compound; symmetry; system; method; remark; formation energy E_f [eV]
ordered KTa0.5Nb0.5O3; P4mm; neutral O monovacancy (next to 1 Ta), 30-atom supercell, elemental reference states; MACE-MPA-0 (machine-learned potential); -; 4.95
ordered Sn0.25Si0.5Ge0.25O2; P1; neutral O monovacancy (site 6 of 8), 24-atom supercell, elemental reference states; LDA; doubtful: it includes the strain energy of another functional's geometry; 4.31
MgCdZnO3; P3m1; neutral Cd-on-Zn antisite defect, 24-atom supercell, elemental reference states; PET-OMat-S (machine-learned potential); -; 0.97
ordered ZnS0.6Se0.4; Cm; neutral S monovacancy (site 2 of 3), 30-atom supercell, elemental reference states; GGA-PBEsol; -; 3.79
TaMoTe4; P-6m2; neutral Ta monovacancy, 24-atom supercell, elemental reference states; rev-vdW-DF2; -; 1.95
ThCr2Si2-type BaRh2As2; -; neutral Ba monovacancy, 25-atom supercell, elemental reference states; GGA-PBEsol; -; 2.48
MnP-type PdSi; Pnma; neutral Pd monovacancy, Si-rich case, periodic cell with 32 atoms; LAK; doubtful: it includes the strain energy of another functional's geometry; 1.02
B3N2P; P3m1; neutral P vacancy, 24-atom cell, from the pure elements; r²SCAN+rVV10; doubtful: it includes the strain energy of another functional's geometry; 2.55
Cu4BN2Cl; P4/mmm; neutral B vacancy, 32-atom cell, from the pure elements; GGA-PBEsol; -; 1.14
wurtzite AlP; P63mc; neutral Al monovacancy, Al-rich case, periodic cell with 36 atoms; rev-vdW-DF2; doubtful: it includes the strain energy of another functional's geometry; 5.01
Pt4Bi7Sb; R3; neutral Sb-on-Pt antisite (next to 6 Bi), 24-atom cell, from the pure elements; PET-OMat-S (machine-learned potential); -; 1.29
CuIrAl; Pmmm; neutral C interstitial, 24-atom supercell, elemental reference states; GGA-PBEsol; -; 1.45
Ta2O5; C2/m; neutral Ta vacancy, 28-atom cell, O-rich; GGA-PBE; -; 8.11
TiMoAl4; Amm2; neutral Ti monovacancy, -1% biaxial strain in the (010) plane of the ordered structure, 36-atom supercell, referenced to the pure elements; GGA-PBEsol; -; 1.84
MgAl2; I4/mmm; neutral Al-on-Mg antisite defect, Mg-rich case, periodic cell with 27 atoms; GGA-PBEsol; doubtful: it includes the strain energy of another functional's geometry; -0.07
tetragonal AgInS2; -; neutral In-on-Ag antisite defect, 32-atom supercell, elemental reference states; MACE-MPA-0 (machine-learned potential); -; 0.39
ZnSiN2; R3m; neutral H interstitial, 28-atom cell, from the pure elements; r²SCAN+D3(BJ); doubtful: it includes the strain energy of another functional's geometry; 1.80
Hf3S4Se2; P-3m1; neutral Se-on-S antisite defect (site 1 of 2), 36-atom supercell, elemental reference states; PET-OMat-S+D3(BJ) (machine-learned potential); -; 0.55
ordered PtSe1.25Te0.75; P3m1; neutral Te-on-Pt antisite defect (site 1 of 4), 36-atom supercell, elemental reference states; revTPSS; doubtful: it includes the strain energy of another functional's geometry; 1.68
KInTe2; I4/mcm; neutral In monovacancy, 32-atom supercell, elemental reference states; PBE+D4; doubtful: it includes the strain energy of another functional's geometry; 3.59
Pb2Sn4S3Se3; Pm; neutral Se-on-Pb antisite (next to 5 S and 1 Se), 24-atom cell, from the pure elements; r²SCAN; doubtful: it includes the strain energy of another functional's geometry; 2.17
beta-Si3N4; P63/m; neutral O interstitial, 28-atom cell, N-rich; MACE-MPA-0 (machine-learned potential); -; 2.09
2H-CuGaO2; -; neutral Cu monovacancy, 32-atom supercell, elemental reference states; GGA-PBEsol; -; 1.12
MnS; R-3m; neutral Mn monovacancy, Mn-rich case, periodic cell with 28 atoms; SevenNet-l3i5 (machine-learned potential); -; 0.02